Calculated properties

* 3C-silicon carbide: PET-OMat-S (machine-learned potential) energy relative to the P3m1 structure -453.4 meV/atom